## N-on-O substitution at the (101) wall between head-to-tail 90° domains in tetragonal PbTiO3, charge state -1, defect at fractional coordinates (0, 0.5, 0.5) of the nonpolar parent cell, one defect per 89 Å² of domain wall
r²SCAN+rVV10 results
minimum N bond length at the lowest-energy domain-wall site: 1.82 angstrom
Bader charge on N at the lowest-energy domain-wall site: -1.46 e
shortest nitrogen bond in the energetically preferred domain: 1.92 angstrom
q_Bader(N) in the preferred domain: -1.50 e